Simulation summary

rhombohedral barium nickel vanadate (R-3) / r2SCAN+U / basal-plane hole effective mass 2.3 m0
triclinic C18H17F3N2 (P-1) / r2SCAN+rVV10 / conduction-band density-of-states effective mass 18 m0 / electron effective density of states (Nc) at 300 K 1.9e+21 per cm³ / energy distance from the lowest conduction band to the next 0.00 eV / hole effective mass 20 m0 / m*_DOS,h 8.6 m0 / effective valence band density of states (300 K) 6.3e+20 per cm³
tetragonal InNi4Sr2As3 (P-4m2) / r2SCAN meta-GGA / Sr-site V_zz -2.46 ×10²¹ V/m² / EFG asymmetry parameter η at the Sr site 0.82 / abs(C_Q) for Sr 18.1 MHz / highest ν_NQR(Sr) 2.85 MHz / In-site V_zz -14.1 ×10²¹ V/m² / EFG asymmetry parameter η at the In site 0.00
triclinic Co2SrRbBr8 (P-1) / r2SCAN+U+rVV10 / CBM effective mass 24.00 m0